DFT results

PBEsol predicts that SnGeCO (R3m) (on the lattice of PbGeCO) has a calculated VBM–CBM gap of 0.00 eV. PBE predicts that cubic In1 Ir4 Zr1 (F-43m) has a calculated VBM–CBM gap of 0.00 eV. LDA gives GaAlN2 (P3m1) (+4.5% biaxial strain in the (0001) plane) a calculated VBM–CBM gap of 2.20 eV. HSE03 predicts that hexagonal Cl1 H1 Pb1 (P6_3/mmc) has a calculated VBM–CBM gap of 0.00 eV.